clean GaAs(110) slab, surface As atom (bonded to Ga, and to 2 O of the adsorbate; 1.4 Å above the adsorbate-free surface's top heavy atom) beside reacted O3 (split into O2 (on As and Ga) and O (on Ga)), adsorption density 0.74 nm⁻² | HSE06 ΔSCF on r2SCAN+rVV10 geometries (remark: its lab check passed, but had no case like this; other products may be lower; less sure, as electrons probably drifted into a level that the hole pulls down) | core-level As 3d5/2 binding-energy shift (relative to the substrate's own line) 2.10 eV